HSE06+D3(BJ) predicts that TaSn3S8 (tantalum tin sulfide) [No. 164] (remark: doubtful: it includes the strain energy of another functional's geometry) has an E_f of -0.7 eV/atom.